rhombohedral Ga$_{3}$Al$_{2}$As$_{4}$Sb (R3m) by PBEsol => formation energy from the elements -0.3 eV/atom
tetragonal Ca$_{4}$AlAs (P4/mmm) by PBEsol => resistivity–mean free path product in the basal plane 35.81 10⁻¹⁶ Ω m², c-axis resistivity scaling figure of merit (ρ$_{0λ}$) 74.90 10⁻¹⁶ Ω m², Poisson's ratio (Hill) 0.276, longitudinal wave velocity of the polycrystalline aggregate 4.916 km/s, shear sound speed (polycrystalline) 2.733 km/s, Debye temperature from elastic constants 287.9 K